An ordered monolayer of the alcohol C12H26O (R-OH → RO* + H*, R = dodecyl, H* on a surface anion) on bare rutile GeO2(110) (3.74 molecules per nm², 2 per cell) was studied in BEEF-vdW on rev-vdW-DF2 geometries (remark: not checked against measurements; sensitive to the slab's thickness; protons moved, so the layer isn't quite the equation's product), where its SAM formation energy per molecule vs the unfunctionalized surface and gas-phase precursor (negative if exothermic) equals -1.88 eV.
Within optB88-vdW on rev-vdW-DF2 geometries, an ordered monolayer of the carboxylic acid C19H38O2 (R-COOH → RCOO* + ½ H2, R = octadecyl) on clean Cu(110) single-crystal surface (3.72 molecules per square nanometre, with 1 in the computational cell) (remark: not checked against measurements; a thicker slab binds a little more weakly) is found to have a SAM formation energy per molecule vs the unfunctionalized surface and gas-phase precursor (negative if exothermic) of -3.27 eV.
An ordered monolayer of the carboxylic acid C12H25NO2 (R-COOH → RCOO* + ½ H2, R = 11-aminoundecyl) on bare NiAl(110) surface (4.33 molecules per square nanometre, with 1 in the computational cell) was studied in BEEF-vdW on rev-vdW-DF2 geometries (remark: not checked against measurements), where its SAM formation energy per molecule vs the unfunctionalized surface and gas-phase precursor (negative if exothermic) equals -2.17 eV and its bare-substrate work function equals 4.90 eV.
An ordered monolayer of the carboxylic acid C9H18O2 (R-COOH → RCOO* + ½ H2, R = octyl) on bare RuAl(110) (3.99 molecules per nm², 1 per cell) was studied in optB88-vdW on rev-vdW-DF2 geometries (remark: not checked against measurements; r2SCAN+rVV10's magnetism here may be an artefact), where its SAM formation energy per molecule vs the unfunctionalized surface and gas-phase precursor (negative if exothermic) equals -2.32 eV.
Within rev-vdW-DF2, an ordered monolayer of the phosphonic acid C11H25O3P (R-PO(OH)2 → RPO3H* + H*, R = undecyl, H* on a surface anion) on bare AlN(10-10) surface (3.24 molecules per square nanometre, with 1 in the computational cell) (remark: not checked against measurements; protons moved, so the layer isn't quite the equation's product) is found to have a SAM formation energy per molecule vs the unfunctionalized surface and gas-phase precursor (negative if exothermic) of -7.29 eV and a reaction energy per unit area relative to the uncoated surface and gas-phase molecules (negative = favorable) of -23.6 eV/nm².
An ordered monolayer of the thiol C12H23F3S (R-SH → RS* + ½ H2, R = 12,12,12-trifluorododecyl) on clean Ag(111) single-crystal surface (3.47 molecules per square nanometre, with 1 in the computational cell) was studied in BEEF-vdW on rev-vdW-DF2 geometries (remark: not checked against measurements; without the metal adatoms that real thiolates bind), where its SAM formation energy per molecule vs the unfunctionalized surface and gas-phase precursor (negative if exothermic) equals -1.21 eV.
An ordered monolayer of the thiol C4H10S (R-SH → RS* + H*, R = butyl, H* on a surface anion) on bare hexagonal La2O3(0001) (2.99 molecules per square nanometre, with 2 in the computational cell) was studied in optB88-vdW on rev-vdW-DF2 geometries (remark: not checked against measurements; includes a rearrangement of the surface), where its SAM formation energy per molecule vs the unfunctionalized surface and gas-phase precursor (negative if exothermic) equals -1.52 eV.
Within optB88-vdW on rev-vdW-DF2 geometries, an ordered monolayer of the sulfonic acid C12H26O3S (R-SO3H → RSO3* + H*, R = dodecyl, H* on a surface anion) on rutile TiO2, clean (110) surface (3.49 molecules per square nanometre, with 2 in the computational cell) (remark: not checked against measurements; sensitive to the slab's thickness) is found to have a SAM formation energy per molecule vs the unfunctionalized surface and gas-phase precursor (negative if exothermic) of -3.41 eV.
An ordered monolayer of the alcohol C18H38O (R-OH → RO* + ½ H2, R = octadecyl) on bare Al(111) (4.15 molecules per nm², 2 per cell) was studied in rev-vdW-DF2 (remark: not checked against measurements; a thicker slab binds a little more weakly), where its SAM formation energy per molecule vs the unfunctionalized surface and gas-phase precursor (negative if exothermic) equals -2.63 eV and its reaction energy per unit area relative to the uncoated surface and gas-phase molecules (negative = favorable) equals -10.9 eV/nm².
Within r2SCAN+rVV10 on rev-vdW-DF2 geometries, an ordered monolayer of the carboxylic acid C8H8O2 (R-COOH → RCOO* + ½ H2, R = benzyl) on bare Ir(111) (4.49 molecules per nm², 2 per cell) (remark: not checked against measurements; a thicker slab probably binds a little more strongly) is found to have a SAM formation energy per molecule vs the unfunctionalized surface and gas-phase precursor (negative if exothermic) of -1.37 eV.
An ordered monolayer of the phosphonic acid C6H2F5O3P (R-PO(OH)2 → RPO3H* + ½ H2, R = pentafluorophenyl) on clean W(110) single-crystal surface (4.04 molecules per square nanometre, with 2 in the computational cell) was studied in rev-vdW-DF2 (remark: not checked against measurements), where its SAM formation energy per molecule vs the unfunctionalized surface and gas-phase precursor (negative if exothermic) equals -3.13 eV, its reaction energy per unit area relative to the uncoated surface and gas-phase molecules (negative = favorable) equals -12.6 eV/nm² and its bare-substrate work function equals 5.07 eV.
Within rev-vdW-DF2, an ordered monolayer of C6H6O (R-OH → RO* + H*, R = phenyl, H* on a surface anion) on clean wurtzite ZnO(10-10) (2.39 molecules per square nanometre, with 2 in the computational cell) (remark: not checked against measurements) is found to have a SAM formation energy per molecule vs the unfunctionalized surface and gas-phase precursor (negative if exothermic) of -2.08 eV and a reaction energy per unit area relative to the uncoated surface and gas-phase molecules (negative = favorable) of -5.0 eV/nm².
An ordered monolayer of the carboxylic acid C11H5F17O2 (R-COOH → RCOO* + H*, R = 1H,1H,2H,2H-perfluorodecyl, H* on a surface anion) on clean α-Al2O3(1-102) surface (3.08 molecules per square nanometre, with 3 in the computational cell) was studied in r2SCAN+rVV10 on rev-vdW-DF2 geometries (remark: not checked against measurements), where its SAM formation energy per molecule vs the unfunctionalized surface and gas-phase precursor (negative if exothermic) equals -4.06 eV.
An ordered monolayer of the alcohol C4H10O (R-OH → RO* + H*, R = butyl, H* on a surface anion) on bare tetragonal SrTiO3(001), TiO2-ended (4.95 molecules per square nanometre, with 3 in the computational cell) was studied in r2SCAN+rVV10 on rev-vdW-DF2 geometries (remark: not checked against measurements; protons moved, so the layer isn't quite the equation's product), where its SAM formation energy per molecule vs the unfunctionalized surface and gas-phase precursor (negative if exothermic) equals -1.74 eV.
Within rev-vdW-DF2, an ordered monolayer of the thiol C7H8S (R-SH → RS* + H*, R = benzyl, H* on a surface anion) on bare monoclinic HfO2(001) substrate (3.79 molecules per square nanometre, with 2 in the computational cell) (remark: not checked against measurements; the surface may rebuild to a lower form) is found to have a SAM formation energy per molecule vs the unfunctionalized surface and gas-phase precursor (negative if exothermic) of -1.84 eV and a reaction energy per unit area relative to the uncoated surface and gas-phase molecules (negative = favorable) of -7.0 eV/nm².
An ordered monolayer of the thiol C11H24OS (R-SH → RS* + H*, R = 11-hydroxyundecyl, H* on a surface anion) on bare GaN(10-10) surface (2.43 molecules per square nanometre, with 2 in the computational cell) was studied in rev-vdW-DF2 (remark: not checked against measurements), where its SAM formation energy per molecule vs the unfunctionalized surface and gas-phase precursor (negative if exothermic) equals -3.56 eV and its reaction energy per unit area relative to the uncoated surface and gas-phase molecules (negative = favorable) equals -8.7 eV/nm².
An ordered monolayer of the phosphonic acid C4H11O3P (R-PO(OH)2 → RPO3* + H2, R = butyl) on clean Au(111) single-crystal surface (3.92 molecules per square nanometre, with 2 in the computational cell) was studied in optB88-vdW on rev-vdW-DF2 geometries (remark: not checked against measurements; without the herringbone reconstruction), where its SAM formation energy per molecule vs the unfunctionalized surface and gas-phase precursor (negative if exothermic) equals 0.76 eV.
An ordered monolayer of the carboxylic acid C11H5F17O2 (R-COOH → RCOO* + ½ H2, R = 1H,1H,2H,2H-perfluorodecyl) on clean Re(0001) single-crystal surface (3.81 molecules per square nanometre, with 1 in the computational cell) was studied in rev-vdW-DF2 (remark: not checked against measurements), where its SAM formation energy per molecule vs the unfunctionalized surface and gas-phase precursor (negative if exothermic) equals -1.99 eV, its reaction energy per unit area relative to the uncoated surface and gas-phase molecules (negative = favorable) equals -7.6 eV/nm² and its bare-substrate work function equals 5.28 eV.